{"formula": "KCuO", "sg": "Cmcm", "xc": "DFT-PBEsol", "lowest optical-branch frequency at the BZ center (negative for an imaginary mode) [1/cm]": 35.09}
{"formula": "alpha-SnS", "case": "-3% biaxial strain in the (001) plane", "xc": "DFT-PBEsol", "lowest optical-branch frequency at the BZ center (negative for an imaginary mode) [1/cm]": 44.24}
{"formula": "OsCs2O2F4", "sg": "C2/m, #12", "xc": "DFT-r2SCAN", "lowest optical-branch frequency at the BZ center (negative for an imaginary mode) [1/cm]": 57.00, "mean electronic dielectric constant ε_∞": 2.613, "directionally averaged long-wavelength refractive index": 1.617}
{"formula": "monoclinic NiP2", "sg": "C2/c, #15", "xc": "DFT-PBEsol", "lowest optical-branch frequency at the BZ center (negative for an imaginary mode) [1/cm]": 98.01, "directionally averaged lattice thermal conductivity κ_L at 300 K [W/m·K]": 27.64, "direction-averaged lattice contribution to the thermal conductivity at 300 K with every element isotopically pure [W/m·K]": 28.37}
{"formula": "Sc3C2", "sg": "R-3m, #166", "xc": "SevenNet-0 (machine-learned potential)", "lowest optical-branch frequency at the BZ center (negative for an imaginary mode) [1/cm]": 127.0}
{"formula": "Zn5Au", "sg": "P-62m, #189", "xc": "DFT-r2SCAN", "lowest optical-branch frequency at the BZ center (negative for an imaginary mode) [1/cm]": 86.11}
{"formula": "BiTi2", "sg": "I4/mmm, #139", "case": "+3% biaxial strain in the (100) plane, other dimensions held", "xc": "PET-OMat-S (machine-learned potential)", "lowest optical-branch frequency at the BZ center (negative for an imaginary mode) [1/cm]": 61.36}
{"formula": "ordered Sr0.5Ca0.5S", "sg": "R-3m, #166", "xc": "MACE-MPA-0 (machine-learned potential)", "lowest optical-branch frequency at the BZ center (negative for an imaginary mode) [1/cm]": 119.0}
{"formula": "ordered Sn0.375Si0.125Ge0.5", "sg": "Amm2, #38", "case": "+0.5% biaxial strain in the (100) plane", "xc": "DFT-PBEsol", "lowest optical-branch frequency at the BZ center (negative for an imaginary mode) [1/cm]": 39.53}
{"formula": "ordered Si0.5Ge0.5", "sg": "Amm2, #38", "xc": "DFT-r2SCAN", "lowest optical-branch frequency at the BZ center (negative for an imaginary mode) [1/cm]": 76.73}
{"formula": "Ba2BN2H", "sg": "R-3m", "xc": "DFT-PBEsol", "lowest optical-branch frequency at the BZ center (negative for an imaginary mode) [1/cm]": 37.12, "mean electronic dielectric constant ε_∞": 4.076, "directionally averaged long-wavelength refractive index": 2.019, "optical birefringence (extraordinary minus ordinary)": -0.020}
{"formula": "Zn7MgS7Se", "sg": "P3m1, #156", "xc": "DFT-r2SCAN", "lowest optical-branch frequency at the BZ center (negative for an imaginary mode) [1/cm]": 29.85, "directionally averaged lattice thermal conductivity κ_L at 300 K [W/m·K]": 15.26, "κ_L perpendicular to c at 300 K [W/m·K]": 17.12, "lattice thermal conductivity parallel to c (300 K) [W/m·K]": 11.53, "direction-averaged lattice contribution to the thermal conductivity at 300 K with every element isotopically pure [W/m·K]": 16.13}
{"formula": "ordered In0.4Ga0.6N", "sg": "I-4m2, #119", "case": "at 2 GPa", "xc": "DFT-HSE06", "lowest optical-branch frequency at the BZ center (negative for an imaginary mode) [1/cm]": 91.02}
{"formula": "Ca2Si3O8", "sg": "C2/m, #12", "case": "on the lattice of Ca2Ge3O8", "xc": "DFT-r2SCAN", "lowest optical-branch frequency at the BZ center (negative for an imaginary mode) [1/cm]": -201.7, "mean electronic dielectric constant ε_∞": 3.126, "directionally averaged long-wavelength refractive index": 1.768}
{"formula": "SrBaGe", "sg": "F-43m, #216", "case": "on the lattice of BaSrSi", "xc": "DFT (LDA)", "lowest optical-branch frequency at the BZ center (negative for an imaginary mode) [1/cm]": 98.64}
{"formula": "GaYO3", "sg": "R32, #155", "xc": "DFT-PBEsol", "lowest optical-branch frequency at the BZ center (negative for an imaginary mode) [1/cm]": 128.3, "mean electronic dielectric constant ε_∞": 4.464, "directionally averaged lattice thermal conductivity κ_L at 300 K [W/m·K]": 3.063, "κ_L perpendicular to c at 300 K [W/m·K]": 3.373, "lattice thermal conductivity parallel to c (300 K) [W/m·K]": 2.443, "direction-averaged lattice contribution to the thermal conductivity at 300 K with every element isotopically pure [W/m·K]": 3.064}